r²SCAN predicts that an O atom (bonded to 2 In, 1 Ga and 1 Zn; 3.07 Å from the defect) at an O vacancy holding two H (charge +2; as one H on metal and a hydroxyl; the missing O was bonded to 3 In; nearest metals In at 2.1 Å, In at 2.1 Å, In at 2.2 Å, In at 3.0 Å and In at 3.5 Å) in amorphous indium gallium zinc oxide with an atomic ratio of In:Ga:Zn = 4:1:1 (remark: such values missed their lab check; a learned potential made the glass; the structure isn't a minimum in HSE06; the sign means little, as η is near 1) has a ¹⁷O quadrupole coupling C_Q (eQV_zz/h) of 2.74 MHz and an EFG asymmetry parameter η of 0.96. harmonic transition-state theory on optB88-vdW//rev-vdW-DF2 gives the loss of one H atom from adsorbed H2O to the Ir(111) surface, leaving OH* and H*, at a PF3 precoverage of 2.9 per nm² (periodic surface cell of 1.03 square nanometres) (remark: the same calculation in rev-vdW-DF2 missed its lab check on clean surfaces' barriers) a log₁₀ of the forward rate constant kf (s⁻¹) at 200 °C of 4.9, a log₁₀ of the forward rate constant kf (s⁻¹) at 300 °C of 6.2, a log₁₀ of the forward rate constant kf (s⁻¹) at 400 °C of 7.0 and a base-10 logarithm of the per-site reverse rate constant in s⁻¹ at 300 °C and unit coverages of 8.6. HSE gives the complex formed by a vacant P site and interstitial H (Va_P–H_i) in zincblende gallium monophosphide (charge -1, spin 1/2, about Cs symmetry, nucleus: P with 4 Ga at 2.35 to 2.42 Å, 5.78 Å from the atom with the most spin, mean of 2 alike) a site spin magnetisation (Voronoi-cell integration) of 0.027 electrons, a s-orbital spin population in the atom's PAW sphere of 0.004 electrons and an atomic p spin population ρp (PAW sphere) of 0.014 electrons. r2SCAN+rVV10 predicts that SF4 adsorbed on bare monoclinic HfO2(-111) (coverage 0.76 per nm², intact) (remark: not checked against measurements; at best metastable, as a reacted form is lower in r2SCAN+rVV10) has an adsorption energy (negative if bound) of -0.99 eV.